DFT results

compound  space group  theory  remark  energy of mixing from Mg2Pd3Sb and Mg2Pd3As in the P-3m1 structure [meV/atom]
Mg4Pd6SbAs  C2/m, No. 12  DFT (LDA)  doubtful: it includes the strain energy of another functional's geometry  0.608